Simulation summary

Ti3MoAl2 [P4/mmm] by LDA -> DOS near E_F (about ±0.2 eV) 0.633 states/eV per atom
rhombohedral Ba2SnI6 [R-3m] by HSE06 -> calculated E_gap 2.22 eV
orthorhombic Au2Cu3NiIn2 [Amm2] by HSE06 -> formation energy from the elements -0.08 eV atom⁻¹
monoclinic ordered Cs2Cd0.5Zn0.5Ge [C2/m], +3% biaxial strain in the (001) plane by r2SCAN -> unit-cell parameter a 8.408 angstrom, b-axis length 12.04 angstrom, c lattice constant 6.555 angstrom, theoretical density 4.279 g/cm^3, mean nearest-neighbor separation 3.183 angstrom, shortest Ge–neighbor distance in the first coordination shell 2.425 angstrom
orthorhombic ordered In0.5Ga0.5P0.5As0.5 [Pmm2], -0.8% biaxial strain in the (001) plane by r2SCAN -> calculated E_gap 0.76 eV
monoclinic Cd4Cu2S5O [C2/m], at 10 GPa by PBEsol+DMFT -> maximum dynamically screened moment of a d shell in the paramagnetic state 0.022 μB, largest instantaneous d-shell magnetic moment 0.541 μB, quasiparticle mass renormalization 1.019
orthorhombic Nb4Mo3Ru [Pmmm], +2% biaxial strain in the (001) plane, other dimensions held by PET-OMat-S (machine-learned potential) -> E_strain 19.07 meV atom⁻¹, average in-plane stress (σ_xx + σ_yy)/2 (tensile > 0) 8.726 GPa
tetragonal Rb4WO5 [I4], on the lattice of Cs4WO5 by PBEsol -> m_e* 0.57 m_e
orthorhombic FeCoNi6 [Cmcm], +1% biaxial strain in the (010) plane by HSE06 -> net magnetization 1.19 μ_B/atom
cubic Pb3ZnS4 [P-43m] by HSEsol -> calculated E_gap 0.66 eV
AlB2-type PuB2 by PBEsol+SOC (remark: not the ground state) -> net magnetization 1.03 μ_B/atom
TiNb2WCo2 [I4mm], +3% biaxial strain in the (001) plane by WC -> DOS near E_F (about ±0.4 eV) 1.171 states/eV per atom
rhombohedral Sr2SeI2 [R-3m] by BEEF-vdW -> c13 6.73 GPa, c33 17.68 GPa, c44 4.18 GPa, Poisson's ratio (Voigt–Reuss–Hill average) 0.272
Ga2SeS [Cm], -3% uniaxial strain along [100] by DSH (remark: doubtful: the step to a band edge, which was taken from another method's bands, may not hold here) -> calculated E_g^dir 3.003 eV
tetragonal Cs2SnH5F [I4mm] by PBEsol -> cell volume per atom 19.1 Å3/atom
triclinic C5H4N2O3Se2 [P-1], on the lattice of C5H4N2O3S2 by HSE06+D3(BJ) -> m_e* 2.49 m_e
monoclinic MnSnSe4 [P2/m], spins up-down-up-down by HSE06 (remark: doubtful) -> energy relative to the ferromagnetically initialized state 88.94 meV per Mn atom
rhombohedral Rh2Pd3 [R-3m], at 8 GPa by r2SCAN -> unit-cell parameter a 2.710 angstrom, c lattice constant 33.03 angstrom, theoretical density 12.45 g/cm^3, mean nearest-neighbor separation 2.667 angstrom, shortest Rh–neighbor distance in the first coordination shell 2.611 angstrom, distance from Rh to its farthest first-shell neighbor 2.710 angstrom
cubic NaBaCdBi [F-43m] by B3LYP -> cell volume per atom 36.1 Å3/atom
C14H4S12 [P-1], +3% uniaxial strain along [010], other dimensions held by rVV10 (remark: doubtful) -> m_e* 2.67 m_e
monoclinic FeCo4Ni8 [C2/m], at 8 GPa by SevenNet-l3i5 (machine-learned potential) -> cell volume per atom 10.4 Å3/atom
orthorhombic ordered Hf0.5Zr1.5MoSi2 [Amm2], +2% biaxial strain in the (001) plane by HSE06 -> DOS near E_F (about ±0.2 eV) 0.279 states/eV per atom, E_strain 14.27 meV atom⁻¹, average in-plane stress (σ_xx + σ_yy)/2 (tensile > 0) 6.502 GPa
tetragonal ScZr4TiSn4 [P4/m] by PBEsol -> DOS near E_F (about ±0.2 eV) 1.004 states/eV per atom, shear modulus (VRH average) 62.33 GPa, VRH Young's modulus 157.0 GPa, c11 180.2 GPa, c12 74.51 GPa, c13 78.96 GPa
orthorhombic Zr3Fe2Cu [Cmmm] by PBEsol -> DOS near E_F (about ±0.2 eV) 0.706 states/eV per atom